amorphous Si3N4 with 4.3 NH2 and 4.3 NH per nm², RuO4 adsorbed on a full inhibitor layer of methanesulfonic acid (bound by MeSO3H + NH2* → CH3SO3* + NH3; 3.4 per nm²), less one molecule per cell,, 1.16 nm² cell by r2SCAN+rVV10 (remark: not checked against measurements; one patch of a glass that a learned potential made; the slab has a lower form) -> molecular adsorption energy (negative if bound) -0.72 eV